First-principles data

Crystal  Symmetry  Case  measured  Theory  Remark  Result
AgCsF4  #123  -  -  SevenNet-0 (machine-learned potential)  -  volume 19.8 Å³/atom
C5H8Se3  #15  -  -  r2SCAN+rVV10  -  volume 12.8 Å³/atom
TaMo3O8  R-3  on the lattice of TaRu3O8  -  PBEsol+DMFT  -  largest local d moment surviving at long times in the paramagnet 1.864 Bohr magnetons; max. d-shell μ_inst 2.309 Bohr magnetons
AlCo3Sc2  #194  -  -  r²SCAN  doubtful: a missing or small moment may come from starting with too little spin, or none  heat of formation -0.33 eV per atom
Br6Rb2Ta  #225  -  -  GGA-PBEsol  without LO-TO splitting  highest-frequency Γ mode without LO–TO splitting 211 cm-1
MgSiO3 post-perovskite  Cmcm  -2% biaxial strain in the (001) plane  unstrained MgSiO3 (clinoenstatite): refractive index 1.654 (at 589 nm, single listed index)  SCAN+rVV10  -  589 nm reflectivity 7.538 %; refractive index at a wavelength of 589 nm 1.757; extinction coefficient at 589 nm 0.000; refractive index at a wavelength of 193 nm 1.950; extinction coefficient at 193 nm 0.010
Co8MoTiW2  #156  -  -  v2-sregTM  -  net magnetization 0.84 Bohr magnetons per atom
BiU  #221  -  -  SevenNet-l3i5 (machine-learned potential)  -  elastic constant C11 73.75 GPa; elastic constant C12 76.75 GPa; elastic constant C44 27.97 GPa
Fe6GaTl  P4/mmm  -  -  DFT-LDA  -  net magnetization 1.70 Bohr magnetons per atom
VPt2SSe5  P3m1  on the lattice of TaPt2SSe5  -  rVV10  -  average nearest-neighbour interatomic distance 2.539 Å; average nearest-neighbor distance at the 6-coordinate V site 2.580 Å
CoNiPd  #44  biaxially strained by +1.6% in the (001) plane  -  GGA-PBEsol  -  length of lattice vector a 2.631 Å; cell parameter along the b axis 3.595 Å; unit cell dimension c 7.691 Å; ρ 10.23 g cm⁻³; average nearest-neighbour interatomic distance 2.518 Å; shortest Co–neighbor distance in the first coordination shell 2.521 Å
Al3Zr5  #140  -  a = 11.049, c = 5.396 Å (W5Si3 type); Al3Zr5 (phase not stated): density 5.392 g/cm³ (X-ray density)  r²SCAN  -  length of lattice vector a 11.06 Å; unit cell dimension c 5.389 Å; ρ 5.410 g cm⁻³; average nearest-neighbour interatomic distance 2.845 Å
Ti3Co2Au3  P-62m  at 4 GPa  -  GGA-PBEsol  -  density of states N(E) averaged over approximately E_F ± 0.2 eV 0.753 states/eV per atom
AuOSY  #67  (001) biaxial strain, ε_∥ = +2%, ε_⊥ = 0  -  PET-OMat-S+D3(BJ) (machine-learned potential)  -  strain energy 9.484 meV atom⁻¹; average in-plane stress (tensile positive) 4.205 GPa
AlPS2Se2  #1  -  -  r²SCAN  -  m_e* 0.77 m₀
Al12NiPt  #2  -  -  r²SCAN  -  volume 15.1 Å³/atom